CH₃N(CH₃)CH(O)CHN(CH₃)CH₃_ads on cobalt (0001) | rev-vdW-DF2 | nearest-neighbour N_ads–Co_surf distance: 2.10 Å | nearest-neighbour C_ads–Co_surf distance: 2.03 Å | nearest-neighbour O_ads–Co_surf distance: 1.94 Å | maximum C-N bond length within the adsorbate: 1.50 Å | d(C–C) in the adsorbate: 1.54 Å | C–O bond length in the adsorbate: 1.40 Å